DFT results

1. NiIn in Pm-3m: a learned potential, quasi-harmonic to first order, on a structure that the potential relaxed and DFT didn't thermal expansion along c at 300 K by a learned potential 16.3 10⁻⁶/K
2. Zr2SnB in P6_3/mmc: a learned potential, quasi-harmonic to first order, on a structure that the potential relaxed and DFT didn't thermal expansion along c at 300 K by a learned potential 7.0 10⁻⁶/K
3. Ba2ZnBi2 in Ibam: a learned potential, quasi-harmonic to first order, on a structure that the potential relaxed and DFT didn't thermal expansion along c at 300 K by a learned potential 16.8 10⁻⁶/K
4. YGe in Pnma: a learned potential, quasi-harmonic to first order, on a structure that the potential relaxed and DFT didn't thermal expansion along c at 300 K by a learned potential 7.8 10⁻⁶/K